alpha-GeSe (Pnma) | rev-vdW-DF2 (remark: doubtful) | directional harmonic mean hole mass ⟨1/m_h*⟩⁻¹: 0.586 m0
GeSc4Te7 (P-3m1), +0.8% biaxial strain in the (0001) plane | GGA-PBE | directional harmonic mean hole mass ⟨1/m_h*⟩⁻¹: 0.433 m0
PbAg2O2 (I41/amd) | GGA-PBEsol (remark: doubtful) | directional harmonic mean hole mass ⟨1/m_h*⟩⁻¹: 0.558 m0
Cs2TeSe2 (#36) | GGA-PBE | directional harmonic mean hole mass ⟨1/m_h*⟩⁻¹: 1.613 m0
HfZr3O8 (#121), +1.5% biaxial strain in the (110) plane | r²SCAN | directional harmonic mean hole mass ⟨1/m_h*⟩⁻¹: 1.274 m0
AgCuCl2 (#156), +3.6% biaxial strain in the (0001) plane, other dimensions held | DFT-LDA (remark: doubtful: the gap is so narrow that the bands may be inverted) | directional harmonic mean hole mass ⟨1/m_h*⟩⁻¹: 0.603 m0
HfZrO4 (hafnium zirconate) (#115) | GGA-PBEsol (remark: doubtful) | directional harmonic mean hole mass ⟨1/m_h*⟩⁻¹: 1.652 m0
LuNbO4 (lutetium orthoniobate) (#115), at 12 GPa | GGA-PBE | directional harmonic mean hole mass ⟨1/m_h*⟩⁻¹: 1.383 m0
K4ZnAsP (#160) | r²SCAN (remark: doubtful) | directional harmonic mean hole mass ⟨1/m_h*⟩⁻¹: 2.435 m0
In2AlGaO6 (#146), -3% biaxial strain in the (0001) plane | GGA-PBE (remark: doubtful) | directional harmonic mean hole mass ⟨1/m_h*⟩⁻¹: 2.083 m0 | energy relative to the unstrained structure: 26.73 meV/atom
ScPb2TaO6 (#25), -1% uniaxial strain along [001] | GGA-PBE (remark: doubtful) | directional harmonic mean hole mass ⟨1/m_h*⟩⁻¹: 0.576 m0
layered α-lithium aluminium oxide | GGA-PBE | directional harmonic mean hole mass ⟨1/m_h*⟩⁻¹: 1.760 m0